DFT results

1. Zr2TiMoSe8 (space group C2/m), freestanding sheet, 2 layers thick: HSE work function φ 5.42 eV
2. Sn3P4(11-20) (space group R-3m), t_film = 10.2 Å: GAM work function φ 4.42 eV
3. La3Ni2Ge2(100) (space group Immm), t_film = 10.6 Å: GGA-PBEsol work function φ 3.26 eV
4. Sn3Sb2As(110) (space group I4/mmm), t_film = 12.0 Å: HSE (remark: doubtful) work function φ 4.63 eV
5. SrPt2CuSi2(10-10) (space group P-3m1), t_film = 3.6 Å: HSE (remark: doubtful) work function φ 4.29 eV
6. Ag4Cu3(100) (space group I4mm), t_film = 4.2 Å: HSE work function φ 4.07 eV
7. CoNi3Cu2 (space group Pmn21), (100) surface, 6.2 Å film: HSE03 (remark: doubtful) work function φ 4.26 eV
8. Ti3MoAl2(10-10) (space group P-3m1), t_film = 11.6 Å: r²SCAN work function φ 3.98 eV
9. NiCu3, (001) slab, ~13 Å slab cut parallel to the {10-10} planes of the hexagonal parent structure: HSEsol work function φ 4.67 eV
10. Hf3Mn2Pd(110) (space group P4/mmm), t_film = 9.0 Å: r2SCAN+rVV10 (remark: doubtful: the cells may differ in a second way, such as a distortion that only some of them made, so their differences needn't come from the stated change) work function φ 4.16 eV
11. SmTiGe(100) (space group I4/mmm), t_film = 4.0 Å: GGA-PBEsol work function φ 3.01 eV
12. Sc3Pt2Ag3 (space group P-62m), (10-10) surface, 18.8 Å film: HSEsol work function φ 3.70 eV
13. KOsOCl4 (space group C2/m), freestanding sheet, 1L: rVV10 work function φ 6.91 eV
14. Hf2PtAu(010) (space group P2_1/m), t_film = 8.7 Å: r²SCAN work function φ 4.20 eV
15. NbMoN(100) (space group P4/nmm), t_film = 12.3 Å: r2SCAN+SOC work function φ 3.74 eV
16. RuIr(110) (space group I4_1/amd), t_film = 9.4 Å: GGA-PBEsol work function φ 4.90 eV
17. Pb4SnSe5(100) (space group Immm), t_film = 6.4 Å: r²SCAN work function φ 4.50 eV
18. ScHf4Rh5 (space group P4/mmm), (110) surface, 6.9 Å film: r²SCAN work function φ 4.10 eV
19. TiPt2Cu(110) (space group P4/mmm), t_film = 4.6 Å: GGA-PBEsol work function φ 4.79 eV
20. Sc5GeS5 (space group C2/m), (100) surface, 11.0 Å film: r2SCAN+D3(BJ)-ATM work function φ 3.61 eV
21. Hf5TaRu6 (space group Immm), (001) surface, 6.8 Å film: r²SCAN work function φ 4.40 eV
22. YGa3Al2(10-10) (space group P-3m1), t_film = 3.9 Å: GGA-PBEsol work function φ 4.38 eV
23. Fe2CuAl3, (110) film, about 8 Å thick, with Mn for the outermost Cu: HSE12s (remark: doubtful) work function φ 4.53 eV
24. HfNi8 (space group I4/mmm), (110) surface, 10.7 Å film: rev-vdW-DF2 work function φ 5.04 eV